Simulation summary

* ReMoWO9 [P3m1, trigonal]: r2SCAN meta-GGA energy of formation -2.00 eV/atom
* rock-salt SnAs: PBE+D3(BJ) volume 23.5 Å³/atom
* AuPt [P4/mmm, tetragonal]: AM05 density of states within about 0.2 eV of the Fermi level 0.823 states/eV per atom, mean Fermi velocity 5.051 10⁵ m/s
* CaSi4 [Fmmm, orthorhombic]: GGA-PBE density of states within about 0.4 eV of the Fermi level 0.364 states/eV per atom
* Mg2ZnO3 [P3m1], Ga substituting for Zn (site 1 of 2), 1 in 6: revPBE (remark: doubtful: it includes the strain energy of another functional's geometry) substitution energy 0.40 eV
* Ta3Ti [Fm-3m, cubic], (110) slab, 7.0 Å thick film: optB88-vdW (remark: doubtful) density of states within about 0.2 eV of the Fermi level 1.675 states/eV per atom
* Li2TaNbN4 [C2/m, monoclinic]: WC calculated smallest direct gap 1.061 eV
* ordered Sn0.75Ge0.25I2 [R-3m, rhombohedral]: rVV10 mean electron mass 0.30 m_e
* WMoS3Se [P3m1, trigonal], neutral missing W atom (site 1 of 2), periodic cell with 36 atoms: GGA-PBE (remark: doubtful) net spin moment of the cell 0.171 μB, largest spin moment on one atom 0.030 μB
* PbSn4Se5 [I4/mmm, tetragonal]: GGA-PBEsol volume 26.7 Å³/atom
* HfGeSn4N8 [Pm, monoclinic]: GGA-PBE (remark: doubtful: it includes the strain energy of another functional's geometry) energy of formation 0.03 eV/atom
* Ce2ZrO6 [P-3m1, trigonal], (10-10) slab, 6.5 Å thick film: GGA-PBEsol mean distance to the nearest neighbour 2.107 Å, distance between the film's outermost nuclei 5.447 Å, shortest distance between two atoms 2.013 Å
* Pt2Cu3 [R-3m, rhombohedral]: EAM (force field) volume 13.1 Å³/atom
* Ga3AlN2AsP [Cm, monoclinic]: r2SCAN meta-GGA (remark: doubtful: it includes the strain energy of another functional's geometry) energy of formation -0.41 eV/atom
* rutile IrO2, (001) slab, 4.7 Å thick film: PET-MAD-S 1.6 (machine-learned potential) surface energy 3.10 J/m2
* MgHfTiO5 [C2/m, monoclinic], (100) slab, 10.0 Å thick film: HSEsol electron affinity 4.29 eV